Computed values

Sr<sub>2</sub>IrSi (Amm2, no. 38)
functional: r2SCAN meta-GGA
intensity reflection coefficient at 450 nm: 50 %
intensity reflection coefficient at 550 nm: 46 %
intensity reflection coefficient at 633 nm: 50 %
intensity reflection coefficient at 650 nm: 50 %